a-InGaO (In:Ga = 2:1), O atom (bonded to 2 In and 2 Ga; 3.65 Å from the defect) at interstitial H (charge -1; as a hydroxyl; nearest metals Ga at 2.3 Å, Ga at 2.4 Å, In at 2.6 Å, In at 2.8 Å and Ga at 3.0 Å)
functional: HSE06 on r2SCAN geometries
remark: such values missed their lab check; a learned potential made the glass; it may ionize in a larger cell; metals trap two of the electrons, and in HSE06 such forms are almost never as stable as charge +1; includes a lasting rearrangement of the glass
electric quadrupole coupling constant C_Q of the O-17 nucleus: -3.02 MHz

a-In-Ga-Zn-O (In:Ga:Zn = 5:1:6) containing an O_i defect, at a site where it rests at charge 0 as a peroxide ion, with O bonded to Ga at 1.88 Å, In at 2.37 Å, and O bonded to Zn at 2.01 Å, Zn at 2.12 Å, In at 2.36 Å
functional: DFT-HSE06
remark: a learned potential made the glass; not checked against measurements, and a related check on crystals missed; a single hole may be bound too weakly; one site in one model; includes a lasting rearrangement of the glass
E_CBM - E(-/2-): 0.87 eV

interstitial H near the interface of nitrided SiO2 on 4H-SiC(11-20), 2.1 Å into the amorphous SiO2 from interface 1, bonded to 1 N at charge +1, bonded to 1 Si at charge -1
functional: DFT-r2SCAN
remark: one site in one model; a metastable level in HSE06; its rebonding leaves an atom further out short of a bond; the same calculation in HSE06 missed its lab check
defect level (0/-1) above EV of 4H-SiC: 1.35 eV

In-Ga-Zn oxide (amorphous, 1:1:4 metal atomic ratio), O atom (bonded to 1 In and 3 Zn; 3.57 Å from the defect) at interstitial H (charge +1; as a hydroxyl; nearest metals Zn at 2.3 Å, Ga at 2.6 Å, Ga at 2.7 Å, In at 2.9 Å and Zn at 2.9 Å)
functional: HSE06 on r2SCAN geometries
remark: such values missed their lab check; a learned potential made the glass; the sign means little, as η is near 1
electric quadrupole coupling constant C_Q of the O-17 nucleus: 2.92 MHz

dangling bond on a Ge atom bound to three Si atoms in the vicinity of the unstrained Si0.75Ge0.25(001)–SiO2 interface, 0.5 Å into the Si0.75Ge0.25 from interface 2, total charge +1, reaction: Ge-H + H in a bond of the channel → bare Ge + H2
functional: DFT-r2SCAN
remark: one path at one site in one model; may include a change elsewhere in the stack; the reactants have a lower arrangement; only H's modes are counted; the same calculation in HSE06 missed its lab check
ZPE(TS) − ZPE(initial state), H isotope: -0.090 eV
change in forward barrier height due to zero-point energy, deuterated: -0.064 eV
ZPE correction to the reverse activation energy (H): -0.086 eV
ZPVE correction to the reverse reaction barrier with D: -0.061 eV
ΔE_ZPE (reaction, H): -0.004 eV
difference in zero-point energy between products and reactants, with deuterium: -0.003 eV

reaction Ir(C2H4)2(acac)* → Ir(C2H4)2* + acac* on Ir(111) precovered with 5.6 CO per nm², 1.61 nm² cell, acac: acetylacetonate
functional: RPBE//rev-vdW-DF2
remark: DFT didn't follow the whole path
transition-state level on the energy profile, with the gas-phase reactant as zero: 2.90 eV

diamond cubic Si, As–N defect pair (As_Si–N_i), net spin 1 μB at charge +1 and 0 μB at charge 0
functional: DD-r2SCAN
remark: one charge is never the lowest (negative U); such barriers missed their lab check, and real ones can be far lower
classical activation energy for hole capture at charge 0, from the CC diagram: 0.05 eV

bare W(110), F atom (bonded to C; one of 5 alike) of intact adsorbed hexafluoroacetylacetone (enol), coverage 0.88 per nm²
functional: r2SCAN ΔSCF on r2SCAN+rVV10 geometries
remark: not checked against measurements
core-level F 1s binding-energy shift (relative to F bonded to C in gaseous Hhfac, a weighted mean over 6 such atoms, after adding the adsorbate-free surface's work function): -2.13 eV
initial-state part of the F 1s shift (relative to F bonded to C in gaseous Hhfac, a weighted mean over 6 such atoms, after adding the adsorbate-free surface's work function): -0.15 eV
final-state (screening) part of the F 1s shift (relative to F bonded to C in gaseous Hhfac, a weighted mean over 6 such atoms, after adding the adsorbate-free surface's work function): -1.98 eV

monoclinic HfO2 (No. 14), Zr–Cu defect pair (Zr_Hf–Cu_i), charge +2, spin 1/2, about C1 symmetry, nucleus: O with 1 Cu at 1.91 Å and 3 Hf at 2.15 to 2.21 Å, 1.91 Å from the atom with the most spin
functional: DD-PBE0 on HSE06 geometries
¹⁷O isotropic hyperfine coupling constant: -38.9 MHz
¹⁷O anisotropic HFCC A_aniso (A∥ = A_iso + 2A_aniso): -16.7 MHz
e²qQ/h for ¹⁷O: -3.33 MHz
∫(ρ↑ − ρ↓) dV over the atom's Voronoi cell: 0.092 electrons

CdTe (No. 216), in uniaxial strain normal to (100), lateral lattice held
functional: DFT-r2SCAN
minimum phonon frequency over q-points commensurate with a small supercell at a tensile strain of 24% (excluding acoustic modes at Γ, imaginary given as negative): 0.88 THz

CH3O adsorbed on the Ru(10-15) surface with 1.8 preadsorbed Cp ligands per nm², 1.69 nm² cell
functional: r2SCAN+rVV10//rev-vdW-DF2
remark: the same calculation in rev-vdW-DF2 missed its lab check on clean surfaces; the clean surface's cell may differ in width
change in adsorption energy relative to the clean surface (positive = weaker binding): 0.11 eV

transition state of the gas-phase ligand exchange Ir(EtCp)(cod) + AlH3 → IrH(cod) + AlH2(EtCp), singlet path, step 1 of 2; cod: 1,5-cyclooctadiene
functional: ωB97X-D3(BJ)
r(Ir–C) of the scissile bond: 2.17 angstrom
Mayer bond order (MBO) of the Ir–C bond cleaved during the reaction: 1.59
r(Al–H) of the scissile bond: 1.60 angstrom
Mayer bond order (MBO) of the Al–H bond cleaved during the reaction: 0.80
Ir–H separation for the bond created by the reaction: 2.32 angstrom
Mayer bond order of the new Ir–H bond made by the reaction: 0.14

α-cristobalite SiO2(101) with a single-silanol surface concentration of 4.9 × 10¹⁴ cm⁻², reaction Sn-O-H* + Sn(NMe2)4 → Sn-O-Sn(NMe2)3* + HNMe2 (next cycle's ligand exchange; following O-H* + SnCl4 → O-SnCl3* + HCl and then O-SnCl3* + H2O → O-SnCl2(OH)* + HCl and then O-SnCl2(OH)* + H2O → O-SnCl(OH)2* + HCl and then O-SnCl(OH)2* + H2O → O-Sn(OH)3* + HCl; the grafted Sn is bonded to one O and one OH of the surface), 1.63 nm² cell
functional: HSE06-D3(BJ)//r2SCAN+rVV10
remark: the starting surface has a lower form
theoretical HOMO–LUMO gap of the thin slab before reaction (including surface states): 6.18 eV
vacuum-referenced highest occupied level of the unreacted slab: -8.82 eV
slab ε_LUMO referenced to the vacuum level (before reaction): -2.64 eV
theoretical energy gap of the thin slab including surface states at the reaction's saddle point: 3.92 eV
theoretical thin-slab Eg including surface states after reaction and desorption of any gaseous byproduct: 3.81 eV
vacuum-referenced highest occupied level of the reacted slab once any volatile product has desorbed: -5.37 eV

Zn and Ti co-doped wurtzite GaN (8.33% and 8.33% of cation sites, respectively), (0001) film at +2% biaxial strain, one quasi-random Ga40Zn4Ti4N48 cell, uniform polarization reversal through the layered hexagonal structure
functional: r2SCAN+rVV10
remark: not checked against measurements
energy barrier for polarization reversal: 371.2 meV per formula unit
energy of the polarization-reversed state with respect to the starting state, for a fixed dopant arrangement: 1.1 meV per formula unit
Ps = ΔP/2 along the c axis: 124.1 μC cm⁻²

OH-terminated amorphous InGaZnO4 (6.9 OH nm⁻²), adsorbed product of the step O-Zr(C5H5)(NMe2)2* + H2O → O-Zr(C5H5)(NMe2)(OH)* + HNMe2 (earlier: ZrCp(NMe2)3 binds at O-H and loses NMe2 as HNMe2), coverage 0.86 per nm²
functional: r2SCAN on r2SCAN+rVV10 geometries
remark: one small patch, and a learned potential made the glass; the surface is metastable, as it has a lower form; the product may have lower forms
vacuum-level shift upon adsorption (vs. the adsorbate-free surface): 0.13 eV

m-ZrO2, Cl–vacancy defect pair (Cl_O–V_O), charge 0, spin 1/2, on the O site with 3 Zr at a mean 2.09 Å and the O site with 3 Zr at a mean 2.09 Å, about C1 symmetry, nucleus: Cl with 4 Zr at 2.42 to 3.11 Å and 2 O at 2.69 to 2.71 Å, part of the defect, 2.42 Å from the atom with the most spin
functional: DD-PBE0 on HSE06 geometries
³⁵Cl quadrupole coupling constant: 11.1 MHz
∫(ρ↑ − ρ↓) dV over the atom's Voronoi cell: 0.034 electrons